Calculations on SrMgF4 (P21/c, No. 14) with DFT (r2SCAN) (remark: elastically unstable) yield a C11 of 101 GPa, a C12 of 40.0 GPa, a C13 of 44.9 GPa, a C22 of 128 GPa, a C23 of 70.8 GPa and a C33 of 138 GPa.
With DFT (r2SCAN), we obtain for Au7Al (Fm-3m, No. 225) a density of states at the Fermi energy including spin-orbit interaction of 0.31 per eV per atom.